Calculated properties

We ran rev-vdW-DF2 on r²SCAN+rVV10 geometries on the reaction Hf-O + H2O → Hf-OH + H-O of one molecule with one Hf-O bond in HfO2 in the amorphous state (at one 1.92 Å bond selected for low transition-state and product energies, attacked Hf coordinated by 7 O, leaving O by 2 Hf, Hf–O–Hf angle 113°) (remark: not checked against measurements; a learned potential made the glass; other bonds change too; the search is unsure in glasses with a metal) and found that its energy of the molecule beside the bond before it reacts (relative to the free gas and the empty glass) is -1.09 eV. When the reaction Si-O + H2O → Si-OH + H-O of one molecule with one Si-O bond in porous methylated silica glass (SiCOH) containing two CH3 groups per three Si (modeled by Si27C18O45H54) (one 1.63 Å bond chosen for a low-energy final state, first coordination shell 3 O + 1 C around the attacked Si and 2 Si around the leaving O, whose bond angle is 160°) is calculated with r²SCAN on r²SCAN+rVV10 geometries (remark: not checked against measurements; the glass is a bond-switching model), the energy of the molecule beside the bond before it reacts (relative to the free gas and the empty glass) is -0.16 eV.